- freestanding HfO₂ membrane with (011) faces and 8 cation layers, derived from the polar oIII polymorph (Pca2_1), polar axis c, 1×2 cell, with 3 × (OH⁻ added on the positive face and H⁺ added on the negative face) per 74 Å² cell: r²SCAN+rVV10 (remark: not checked against measurements; it may have no barrier to the lower form; only metastable) effective coordination number in cation layer 7, counted from the positively polarized surface 6.5, effective coordination number in cation layer 8, counted from the positively polarized surface 5.3